Calculated properties

r2SCAN gives Si on Zr's site next to a vacancy of O in monoclinic ZrO2 (space group P21/c) (charge 0, on the O site with 3 Zr at 2.05 to 2.16 Å) (remark: such values missed their lab check, which had only other elements) a Zr 3d binding energy shift relative to defect-free bulk in the initial-state approximation (single atom 2.4 Å from the defect centre) of 0.01 eV, a Zr 3d binding energy shift relative to defect-free bulk in the initial-state approximation (single atom 3.1 Å from the defect centre) of 0.29 eV and a Zr 3d binding energy shift relative to defect-free bulk in the initial-state approximation (single atom 3.8 Å from the defect centre) of 0.00 eV.
r2SCAN predicts that an O atom (bonded to 3 In; 3.39 Å from the defect) at an O vacancy holding one H (charge +1; as H on metal; the missing O was bonded to 4 In; nearest metals In at 1.9 Å, In at 2.4 Å, In at 2.4 Å, In at 2.8 Å and Zn at 3.5 Å) in a-In-Zn-O (cation ratio In:Zn = 2:1) (remark: not checked against measurements; a learned potential made the glass; without the cell's charged background, about 0.2 eV higher per unit of positive charge; with the core hole its sign may differ) has an initial-state chemical shift of the O 1s binding energy from its mean in the defect-free film of -0.13 eV and an initial-state oxygen 1s core-electron binding energy minus that of the same atom without the defect of 0.13 eV.
PBEsol gives a H adatom on Ag(110) (remark: the same calculation in r2SCAN+rVV10 missed its lab check on barriers) a surface migration energy by the hopping mechanism, easiest direction of 0.134 eV.
r2SCAN predicts that an O atom (bonded to 1 In and 2 Zn; 2.97 Å from the defect) at an O vacancy holding two H (charge +2; as one H on metal and a hydroxyl; the missing O was bonded to 2 Ga and 1 Zn; nearest metals Ga at 1.8 Å, Ga at 1.9 Å, Zn at 2.6 Å, Zn at 3.2 Å and Ga at 3.4 Å) in amorphous phase of In-Ga-Zn-O with 1:3:6 cation stoichiometry (remark: such values missed their lab check; a learned potential made the glass) has a NQCC C_Q for ¹⁷O of 5.15 MHz and an EFG asymmetry parameter η of 0.50.
ωB97X-D3(BJ) predicts that the gas-phase insertion Co(tmeda)Cl2 + SiF2 → Co(SiClF2)(tmeda)Cl (tmeda: tetramethylethylenediamine) has a Hirshfeld partial charge on Co in the reaction product of 0.19 e and a Hirshfeld partial charge on Si in the reaction product of 0.28 e.
RPBE//r2SCAN+rVV10 predicts that the reaction NH3(g) → NH2* + H* (dissociative adsorption; NH2 goes to the Al atom and H to the As atom) at two bonded surface atoms (bare Al and bare As) on adsorbate-free AlAs(110) (A_cell = 1.36 nm²) (remark: r2SCAN+rVV10 missed its lab check on barriers) has an energy barrier relative to the adsorbed reactants of 1.78 eV, a TS energy relative to isolated reactants of 0.62 eV and an Ea (reverse) of 0.47 eV.
r2SCAN with HSE06 band edges gives the point defect W_i in cubic scandia (space group Ia-3) (under the most favourable growth conditions for the dopant, Δμ_W = 0 eV relative to the elemental phase) (remark: a lower state may be missing; not checked against measurements) a formation energy E_f of the defect with charge +2 for a Fermi level at the top of the valence band of -0.79 eV, a formation energy E_f of the defect with charge +1 for a Fermi level at the top of the valence band of 2.24 eV, a formation energy E_f of the defect with charge 0 for a Fermi level at the top of the valence band of 6.42 eV and a formation energy with the Fermi level at midgap of 4.90 eV.
transition-state theory on RPBE//r2SCAN+rVV10 gives the etch step (*N)2SiF2 + H(g) → (*N)SiF2• + *NH (H• breaking the Si-N back bond, from the N side; once the site has reacted with 1 HF) on amorphous Si3N4 with 4.3 × 10¹⁴ F/cm² and 4.3 × 10¹⁴ NH/cm² (initial bonds (Å) of one Si at the site: F 1.58, F 1.58, N 1.72, N 1.74, bond broken: 1.74 Å, cell area: 1.16 nm²) (remark: r2SCAN+rVV10 missed its lab check on barriers; a lower path may exist; its edge-sharing tetrahedra may be unusually reactive; one patch of a glass that a learned potential made; one site of one small amorphous model; semilocal DFT tends to lower or remove radicals' barriers; the surface is metastable, as it has a lower form) a log10 of the elementary-step rate per free surface site in s⁻¹ from the gas at p = 1 Torr and T = 25 °C of -15.7, a log10 of the elementary-step rate per free surface site in s⁻¹ from the gas at p = 1 Torr and T = 250 °C of -6.8 and a log10 of the elementary-step rate per free surface site in s⁻¹ from the gas at p = 1 Torr and T = 600 °C of -2.1.
RPBE//rev-vdW-DF2 gives the reaction CH3OH* → CH2OH* + H* on Ru(0001) precovered with 1.9 (Cp) per nm² (1.59 nm² cell) (remark: the reactant is unbound in this method, so this means little) an Ea from the adsorbed reactant of 0.85 eV.
r2SCAN gives interstitial O close to the interface of Al2O3 on the Ga-terminated (001) surface of GaAs (6.2 Å into the amorphous Al2O3 from interface 1, the upper cation-terminated (001) face of GaAs against Al2O3, bonded to 1 Al + 1 O at charge 0, bonded to 3 Al at charge -2, Fermi level at the VBM of GaAs, against O2 molecules) (remark: one site in one model; not checked against measurements) a defect formation energy in charge state 0 of 0.49 eV.
PBEsol predicts that a-Mo60N15O25 (melt-quench model) (remark: a learned potential made the glass) has a shortest N–N nearest-neighbor distance of 2.61 angstrom, a d_min(N–O) of 2.39 angstrom, a d_min(N–Mo) of 1.90 angstrom, a shortest O–O nearest-neighbor distance of 2.39 angstrom, a d_min(O–Mo) of 1.90 angstrom and a shortest Mo–Mo nearest-neighbor distance of 2.23 angstrom.
CCSD(T)//ωB97X-D3(BJ) gives the gas-phase oxidative-addition pathway from W(CO)5 + HF to WHF(CO)5 (remark: the same calculation in ωB97M-V missed its lab check on transition metals' reaction enthalpies; the path may end in a higher isomer of the product) a H(products) − H(reactants) at 298 K of -64.6 kJ mol⁻¹.
r2SCAN gives the point defect N_O in hafnia (space group Pca2_1) (O site with 3 Hf ligands, mean bond length 2.10 Å, net spin moment 1 μB when the charge is +2 and 0 μB when it is +1, metastable geometry at charge +2) (remark: such values missed their lab check) an effective vibrational energy ħΩ of the charge +2 state along the +2/+1 configuration coordinate of 30 meV, a reorganization energy in charge state +1, from the optimized geometry of charge state +2 of 1.34 eV, a S (q = +1, from the q = +2 geometry) of 37, an effective vibrational energy ħΩ of the charge +1 state along the +2/+1 configuration coordinate of 32 meV and a luminescence band width at 0 K for capture of an electron by the defect with charge +2 of 0.55 eV.
TASK predicts that Ga_Al near the a-Al2O3/a-InGa3Zn2O8 interface (distance to interface 1 = 5.1 Å, in a-Al2O3, O coordination number 6) (remark: one site in one model; one charge is only metastable; the glass itself may hold the carrier; the same calculation in HSE06 missed its lab check) has an Et − Ev (+1/0), a-InGa3Zn2O8 of -0.13 eV.
HSE06 on r2SCAN geometries gives a Ga atom (bonded to 4 O; 3.86 Å from the defect) at interstitial H (charge -1; as H on metal; nearest metals Ga at 1.5 Å, Ga at 2.6 Å, Ga at 3.4 Å, Ga at 3.4 Å and Ga at 3.5 Å) in amorphous Ga2O3 (remark: such values missed their lab check; a learned potential made the glass; usually not the lowest form at this charge) a ⁷¹Ga C_Q of 26.5 MHz.
optB86b-vdW on r2SCAN geometries gives the point defect Ir_C in zirconium carbide (space group Fm-3m) (chemical potentials bounded by the elemental phases or spontaneous vacancy formation, competing compounds not considered) (remark: not checked against measurements) an Ir impurity formation energy in the Zr-rich limit, referenced to bulk Ir of 3.78 eV and an Ir impurity formation energy in the C-rich limit, referenced to bulk Ir of 4.97 eV.
LAK on r2SCAN geometries gives an In atom (neighbours O at 2.02, 2.11, 2.20, 2.26 and 2.28 Å; nearest metal Zn at 2.96 Å; 2.24 Å from the defect) at an O vacancy with one H 2.1 Å away (charge 0; as H on metal; the missing O was bonded to 1 In, 1 Ga and 2 Zn; the metals nearest to the vacant site are Zn at 1.6 Å, Zn at 1.9 Å, In at 2.2 Å, Ga at 3.0 Å and Ga at 3.5 Å) in amorphous phase of In-Ga-Zn-O with 1:1:2 cation stoichiometry (remark: not checked against measurements; a learned potential made the glass; it may ionize in a larger cell; the isotropic part lacks core polarization; this form is never the stable one in HSE06) an a_iso(¹¹⁵In) of 120 MHz, an A_min(¹¹⁵In) (hyperfine principal value of smallest magnitude) of 102 MHz, a ¹¹⁵In hyperfine coupling tensor principal component (intermediate in magnitude) of 106 MHz and a ¹¹⁵In hyperfine coupling tensor principal component (largest in magnitude) of 153 MHz.
harmonic transition-state theory on r2SCAN+rVV10//rev-vdW-DF2 gives the surface reaction SiHCl3(ads) → SiHCl2(ads) + Cl(ads) on NiSi(111) (Ni/Si termination, Ni precoverage 7.8 nm⁻²) (slab cell with a surface area of 1.16 nm²) (remark: the same calculation in rev-vdW-DF2 missed its lab check on clean surfaces' barriers; an adsorbed state may be short-lived; it may split as it lands; only an estimate, as no saddle converged) a 200 °C forward rate constant, log10(k/s⁻¹) of 10.6, a 300 °C forward rate constant, log10(k/s⁻¹) of 10.9 and a 400 °C forward rate constant, log10(k/s⁻¹) of 11.1.
transition-state theory on HSE06-D3(BJ) on r2SCAN+rVV10 geometries gives one S atom on free-standing graphene with a six-atom hole (one ring) whose 6 rim atoms each carry one F (remark: not checked against measurements; the atom probably desorbs more easily than it passes; rough, by a factor of ten or more; no tunnelling) a log10 k (k in s⁻¹) for crossing the sheet's penetration barrier at 25 °C, starting from the landing site of -26.0 and a log10 k (k in s⁻¹) for crossing the sheet's penetration barrier at 400 °C, starting from the landing site of -4.4.
TASK gives a Si dangling bond (backed by three N) with added Br near the interface of Si3N4 on the polar faces of GaN (1.0 Å into the amorphous Si3N4 from interface 2, the N face, (000-1), of GaN against Si3N4) (remark: one site in one model; one charge is only metastable; the glass itself may hold the carrier; a lower structure may be missing; the passivant doesn't stay bonded at the defect; the defect moves or rebonds away from this site; a nearby site is lower; a lower state of another sort isn't counted; its rebonding leaves an atom further out short of a bond; the same calculation in HSE06 missed its lab check) a +2/+1 CTL relative to the GaN VBM of 0.30 eV.
r2SCAN gives an excess B atom in non-crystalline Ta39Al14N47 (optimized from starting points in the largest free-volume pockets, avg. over sites) (remark: a learned potential made the glass) a Bader charge of B at the saddle point of the lowest-barrier hop of -0.30 e, a QTAIM atomic volume of B at the saddle point of the hop with the smallest migration barrier of 9.1 Å³, a magnetic moment of B at the saddle point of the lowest-barrier hop of 0 μ_B and a B nearest-neighbor distance in the transition state of the easiest hop of 1.64 angstrom.
HSE06 ΔSCF on r2SCAN geometries predicts that an O atom (of a hydroxyl; neighbours Ga at 1.95 Å (which has 5 O), In at 2.16 Å (5 O); H at 0.975 Å; 0.98 Å from the defect) at interstitial H (charge +1; as a hydroxyl; nearest metals Ga at 2.4 Å, Ga at 2.4 Å, In at 2.8 Å, In at 2.9 Å and Ga at 3.0 Å) in a-In-Ga-O (cation ratio In:Ga = 1:1) (remark: a learned potential made the glass; includes a lasting rearrangement of the glass; without the cell's charged background, about 0.2 eV higher per unit of positive charge) has a ΔBE(O 1s) relative to the O mean in the defect-free film of 1.19 eV.
RPBE//r2SCAN+rVV10 gives the etch step Cl2(g) → Cl (on 1 S) + Cl (on 1 Zn) (Cl2 breaking its Cl-Cl bond) on zinc-blende-structure ZnS(110), clean (1.22 nm² slab cell) (remark: not checked against measurements) an adsorption energy before reaction (negative if bound) of 0.08 eV and an energy of reaction, separated reactants to product of -0.22 eV.
RPBE on r2SCAN geometries predicts that vacancy-mediated migration of Cd in rhenium (space group P6_3/mmc) (substitutional on the Re site, paired with V_Re) (remark: not checked against measurements) has an in-plane migration barrier, (001) plane of 1.73 eV, an upper bound on the 3D migration barrier of 1.87 eV, a highest saddle-point energy for solute jumps, relative to the most stable solute–vacancy pair of 1.03 eV and a vacancy–solute binding energy, positive for attraction of 0.38 eV.
DD-PBE0 on HSE06 geometries gives the (V_Al + N_O) complex in theta-aluminum oxide (charge +3, spin 1/2, on the Al site with 4 O at a mean 1.77 Å and the O site with 3 Al at a mean 1.83 Å, about Cs symmetry, nucleus: N with 3 O at 1.32 to 1.34 Å, part of the defect and with the most spin) an a_iso(¹⁴N) of 128 MHz, a ¹⁴N anisotropic hyperfine constant b (A∥ = a + 2b) of 33.3 MHz, a ¹⁴N NQCC of -5.36 MHz and a N↑ − N↓ in the atom's Voronoi cell of 0.517 electrons.
HSE06-D3(BJ)//r2SCAN+rVV10 predicts that the reaction Cu* + Cl* + CF3COOH(g) → Cu vacancy + Cu(CF3COO)(g) + HCl(g) at a top Cu atom (originally bonded to 3 Cl) on CuCl(110) (1.60 nm² cell) (remark: r2SCAN+rVV10 missed its lab check on which materials etch; the whole slab distorted, so it may not be the real surface) has an overall ΔE per removed atom of 3.57 eV.
LAK on r2SCAN geometries gives an O atom (bonded to 3 Ga; 3.02 Å from the defect) (the lower in coupling of 2 such) at an O vacancy with one H 2.0 Å away (charge -1; as H on metal; the missing O was bonded to 3 Ga; the metals nearest to the vacant site are Ga at 1.2 Å, Ga at 1.5 Å, Ga at 2.9 Å, Ga at 3.3 Å and Ga at 3.5 Å) in a-Ga-Zn-O (cation ratio Ga:Zn = 5:1) (remark: such values missed their lab check; a learned potential made the glass; metals trap two of the electrons; includes a lasting rearrangement of the glass) a NQCC C_Q for ¹⁷O of 5.17 MHz.
transition-state theory on r2SCAN+rVV10 predicts that the reaction Si-O + HCl → Si-Cl + H-O of one molecule with one Si-O bond in low-density amorphous form of SiO2 (breaking one 1.62 Å bond, chosen for its low saddle-point energy, between an attacked Si with 4 O ligands and a leaving O linking 2 Si at an angle of 123°) (remark: not checked against measurements; the glass is a bond-switching model; the attacked bond doesn't fully break; no tunnelling or back reaction) has a pre-exponential factor including the ZPE term at 25 °C (log10 of the value in s⁻¹) of 12.2, a log10 of the reaction rate constant k in s⁻¹ at 400 °C, starting from the molecular precursor state beside the bond of 4.6, a common logarithm of the rate per bond in s⁻¹ at sorption equilibrium with 1 bar of gas at 400 °C of 0.8, a pre-exponential factor including the ZPE term at 400 °C (log10 of the value in s⁻¹) of 11.7, a log10 of the reaction rate constant k in s⁻¹ at 900 °C, starting from the molecular precursor state beside the bond of 7.5 and a common logarithm of the rate per bond in s⁻¹ at sorption equilibrium with 1 bar of gas at 900 °C of 2.9.
binary-encounter-Bethe (BEB) theory on G0W0 levels//ωB97X-D3(BJ) predicts that gaseous GaMe(NiPr2) (name: (diisopropylamido)(methyl)gallium) (remark: this method missed its lab check) has a total electron ionization (EI) cross-section maximum of 27.1 Å².
CCSD(T)//ωB97X-D3(BJ) predicts that the gas-phase proton-transfer reaction RhH(CO)4 + PH3 → Rh(PH2)(CO)4 + H2 (remark: the same calculation in ωB97M-V missed its lab check on transition metals' reaction enthalpies) has a H(products) − H(reactants) at 298 K of 2.6 kJ mol⁻¹.
r2SCAN gives the (Ti_Hf + Ga_Hf) complex in ordered Hf0.5Zr0.5O2 (space group Pc) (polar orthorhombic phase, Hf and Zr in alternate (001) planes, charge -1, atom: O with 1 Ti at 1.80 Å, 1 Zr at 2.19 Å and 1 Ga at 2.35 Å, 1.8 Å from the defect) a ground-state partial charge on oxygen from Bader analysis of -1.18 e and a Δq_Bader(O) relative to the pristine bulk of 0.15 e.
rev-vdW-DF2 gives gaseous Ti(C12H14NO)2(NMe2)2 (C12H14NO has SMILES CC([O-])=CC(C)=Nc1ccc(C)cc1) (from the P21/c crystal, 4 f.u. per primitive cell, hypothetical, assumed isostructural with the Hf analogue) a total dipole moment μ_tot of 2.66 D, an average titanium–oxygen bond length of 1.955 angstrom and an average titanium–nitrogen bond length of 2.110 angstrom.